Computed values

[PBEsol ΔSCF on r2SCAN+rVV10 geometries] adsorbate-free Ru(0001), surface Ru atom (bonded to H and 9 Ru, and to C of the adsorbate; 0.1 Å above the adsorbate-free surface's top heavy atom) beside reacted HCOOH (split into CHO2 (on Ru) and H (on Ru)), surface concentration Γ = 0.99 nm⁻² (remark: other products may be lower): core-level Ru 3d5/2 binding energy (from the Fermi level, calibrated to one measured line) = 279.83 eV, core-level Ru 3d5/2 binding-energy shift (relative to the substrate's own line) = -0.16 eV
[PBE0-D3(BJ)/SMD//B3LYP-D4 with no outer waters] aqueous conversion of [MoO3(C3H2O4)(H2O)]²⁻ (distorted octahedral, singlet, ligand bound by 2 carboxyl O) to [MoO3(C3H2O4)(H2O)]²⁻ (octahedral, singlet, ligand bound by 2 carboxyl O), ligand, in any protonation state: malonate (remark: not checked against measurements): standard Gibbs energy change at 25 °C = 5.1 kJ/mol
[r2SCAN+rVV10] mono-H-terminated Si(111), one H per top-layer Si, etch step (*Si)GeCl3 + H(g) → *Si• + GeHCl3(g) (H• breaking the last Ge-Si back bond, from the Ge side), 1.15 nm² supercell (remark: this method missed its lab check on barriers; semilocal DFT tends to lower or remove radicals' barriers; the saddle covers only a later part of the step): transition-state energy (relative to the separated reactants) = -0.21 eV
[HSE06 ΔSCF on r2SCAN+rVV10 geometries] F-terminated α-Al2O3(0001) with a bridging F coverage of 15.3 nm⁻², surface Al atom (bonded to 3 O and 2 F; 1.2 Å below the adsorbate-free surface's top heavy atom) beside reacted SiH2 (turned into FH2Si (with F from the slab, on Al)), surface concentration Γ = 0.73 nm⁻² (remark: its lab check passed, but had no case like this; its calibration, in a metal, may not carry over; other products may be lower): core-level Al 2p3/2 binding energy (from the vacuum level of the adsorbate-free surface, calibrated to one measured line) = 81.72 eV